Computed values

DFT-PBEsol run on Y7Rh3 in P63mc, neutral Y vacancy (site 2 of 3), 40-atom cell finished: density of states within about 0.4 eV of the Fermi level = 0.978 states/eV per atom
DFT-PBEsol run on (100)-oriented HfNiRhZn surface in I4̄m2, no. 119, 6.0-Å-thick slab finished: surface energy = 2.15 J/m²
DFT-r2SCAN run on Ga3AlPAs3 in P3m1, (11-20) surface, 7.9 Å film finished: calculated band gap = 1.83 eV
DFT-HSE06 run on PdNi2Ge2 in Pm finished: calculated band gap = 0.00 eV
mBEEF run on IrNbNiZn in I4̄m2, no. 119, Pt_{Ni}, site fraction 1/8 (remark: doubtful: it includes the strain energy of another functional's geometry) finished: substitution energy = -0.66 eV
DFT-r2SCAN run on Co₅Rh₂Ru₃ in P3m1, no. 156, Fe_{Ru} (site 3 of 3), 16.7% Fe doping finished: density of states within about 0.4 eV of the Fermi level = 1.074 states/eV per atom, spin polarisation near the Fermi level = -14.06 %, net spin moment of the cell = 21.27 μB, largest spin moment on one atom = 3.022 μB
DFT-HSE06 run on LaNiAuSn2 in Cmme, Sb substituting for Sn (5-fold site), 1 in 12 finished: substitution energy = -0.26 eV
N12 run on O₄Sr₂Ta in I4/mmm, no. 139 (remark: doubtful: it includes the strain energy of another functional's geometry) finished: formation energy = -2.73 eV per atom
MS1 run on Ca3AuIn3Ge2 in P31m, neutral Ge vacancy, 27-atom cell finished: density of states within about 0.4 eV of the Fermi level = 0.256 states/eV per atom
DFT-r2SCAN run on (110)-oriented AuMg₄Pd₅ surface in P4/mmm, no. 123, 9.1-Å-thick slab finished: mean distance to the nearest neighbour = 2.673 Å, distance between the film's outermost nuclei = 7.449 Å, shortest distance between two atoms = 2.626 Å
DFT-PBEsol run on (0001)-oriented Al₃Co surface in P6₃/mmc, no. 194, 3.7-Å-thick slab finished: net magnetic moment = 0.15 μB per atom
PET-MAD-S 1.6 (machine-learned potential) run on ordered Cd₀.₆Zn₀.₄Se₀.₂Te₀.₈ in Cm, no. 8 finished: volume = 31.2 Å³ per atom